Calculated properties

Within rev-vdW-DF2, Cu(P(CH3)3)(acac) adsorbed on Cu(111) (acac: acetylacetonate) is found to have a shortest Cu(adsorbate)–Cu(surface) bond length of 2.43 Å, a shortest C–Cu bond length between adsorbate and surface of 2.27 Å, a r_max(C–C), adsorbate-internal bonds of 1.51 Å, a largest Cu-O bond length inside the adsorbate of 2.10 Å, a d(C–O) in the adsorbate of 1.26 Å and a d(Cu–P) in the adsorbate of 2.23 Å. Cu(iPr-amd) adsorbed on Al-terminated θ-CuAl2(001) (iPr-amd: N,N'-diisopropylacetamidinate) was studied in rev-vdW-DF2, where its shortest Cu(adsorbate)–Cu(surface) bond length equals 2.33 Å, its shortest Cu–Al bond length between adsorbate and surface equals 2.52 Å, its shortest N–Al bond length between adsorbate and surface equals 1.97 Å, its r_max(C–C), adsorbate-internal bonds equals 1.53 Å, its d(Cu–N) in the adsorbate equals 1.91 Å and its largest C-N bond length inside the adsorbate equals 1.48 Å.